Simulation summary

## Ni8AgAl3 (P-6m2)
PET-OMat-S (machine-learned potential) results
volume: 12.0 Å³/atom